DFT results

r2SCAN+rVV10 gives a C atom (in a molecule with no bond to the surface; bonded to 2 H, O and C; one of 4 alike) of intact adsorbed Si(OEt)4 on amorphous SiO2 surface with Si-CH3 species at an areal density of 4.1 nm⁻² (coverage 0.69 per nm²) (remark: one small patch, and a learned potential made the glass) an interatomic distance between bonded C and H atoms of 1.09 Å, an interatomic distance between bonded C and O atoms of 1.43 Å, a C-C bond distance of 1.51 Å and a vertical offset Δz from the highest non-H atom of the pre-adsorption surface of -1.0 Å.